Computed values

crystal; symmetry; system; functional; remark; result
α-quartz SiO2; -; arsenic substitutional on oxygen, total magnetic moment 1 μB for q = +2 and 0 μB for q = +1, metastable configuration at q = +1; r2SCAN meta-GGA; "it has rearranged away from the named sites; a lower electronic state was found; a lower state was found"; "generalised configuration coordinate offset ΔQ between the +2 and +1 charge states 2.17 amu^½ Å; maximum ionic displacement between the +2 and +1 charge states 0.14 Å"
melt-quenched amorphous InGaZnO4 (quench rate 270 K/ps); -; "O atom (of a hydroxyl; neighbours Zn at 2.09 Å (which has 4 O), In at 2.18 Å (5 O), In at 2.23 Å (5 O); H at 1.027 Å; 1.03 Å from the defect) at interstitial H (charge +1; as a hydroxyl; nearest metals In at 2.4 Å, In at 2.6 Å, Zn at 2.8 Å, Zn at 2.8 Å and Ga at 2.8 Å), 1 eV smearing, energy calibration from the experimental ZnO peak position"; r2SCAN with a full core hole; "such values missed their lab check; a learned potential made the glass"; "E_onset (O K-edge, σ = 0.25 Mb) 532.90 eV; centroid energy of the O K-edge absorption spectrum between 528 and 548 eV 539.54 eV; X-ray absorption peak energy E_p (O K edge, 1st of 3 peaks) 533.9 eV; position of the 2nd of 3 oxygen K-edge absorption peaks 540.5 eV; E_peak (O K-edge absorption, peak 3 of 3) 546.1 eV"
nickel silicide (NiSi); #62; randomly placed Ni vacancies, 6% of Ni sites, equivalent to 3.1 per 100 total lattice sites; r2SCAN on PBEsol geometries; -; electronic density of states at the Fermi energy, N(E_F) 0.25 states/(eV atom)
phenol adsorbed on bare Ru(0001); -; coverage 0.99 per nm², intact; vdW-DF2; -; shortest C_ads–Ru_surf bond distance 2.37 Å
bare amorphous HfO2; -; ligand transfer O* + TiF4 → O-TiF3* + F*, which hands F to a top Hf atom (originally bonded to 5 O), 1.19 nm² cell; transition-state theory on r2SCAN+rVV10; "not checked against measurements; a higher saddle may lie on the way; a ligand has nearly transferred in the adsorbed state; one patch of a glass that a learned potential made"; "log10 k_ads→TS (s⁻¹) at 150 °C, adsorbed state as reactant 2.0; log10 k_ads→TS (s⁻¹) at 250 °C, adsorbed state as reactant 4.0; log10 k_ads→TS (s⁻¹) at 350 °C, adsorbed state as reactant 5.4"